bare Cu(111) surface versus a methylated amorphous SiO2 surface used to model SiOCH, with 2.8 Si-CH3 and 1.4 OH per nm², initial uptake of (cyclopentadienyl)tris(dimethylamido)hafnium with no inhibitor, at 10 Pa precursor by transition-state theory on rev-vdW-DF2//r2SCAN+rVV10 (no better than guessing on published processes) (remark: this method missed its lab check on sticking probabilities; first steps on ideal surfaces, not a film's selectivity; one patch of a glass that a learned potential made; the slab may have a lower form; this approach missed its lab check on selectivity; uptake on Cu(111) may be too high) -> log10 of the uptake rate on Cu(111) over that on SiOCH (150 °C) -1.6, log10 of the uptake rate on Cu(111) over that on SiOCH (250 °C) -2.3, log10 of the uptake rate on Cu(111) over that on SiOCH (350 °C) -2.1